Calculated properties

compound, space group, system, functional, result
Li2CuSi, F-43m, -, r²SCAN, "minimum principal-axis plasma energy ħω_p,min 7.04 eV; flat-surface absorptance averaged over the solar spectrum 26 %; localised surface plasmon Q factor (−ε_1/ε_2) for 532 nm light 1.42; reflectance at 532 nm 54 %; luminous transmittance in daylight (10 nm film) 87 %; variation of reflectance R with polarisation at 532 nm 0 points"
HfBO, P-3m1, -, r²SCAN+rVV10, "minimum principal-axis plasma energy ħω_p,min 0.30 eV; flat-surface absorptance averaged over the solar spectrum 67 %; localised surface plasmon Q factor (−ε_1/ε_2) for 633 nm light 0.00; reflectance at 633 nm 26 %; variation of reflectance R with polarisation at 633 nm 11 points"
CaMg4Pd, Cmcm, "wavelength: 532, thickness: 10", GGA-PBEsol, "minimum principal-axis plasma energy ħω_p,min 4.59 eV; intermediate-to-maximum principal plasma frequency ratio 0.88; reflectance at 532 nm 80 %; localised surface plasmon Q factor (−ε_1/ε_2) for 532 nm light 1.99; lightness L* 92; a* (+ red, − green) -1"
Nb3GeC, Cmcm, "wavelength: 633, thickness: 10", GGA-PBEsol, "minimum principal-axis plasma energy ħω_p,min 2.82 eV; reflectance at 633 nm 57 %; localised surface plasmon Q factor (−ε_1/ε_2) for 633 nm light 0.00; lightness L* 79; a* (+ red, − green) 1; b* value 4"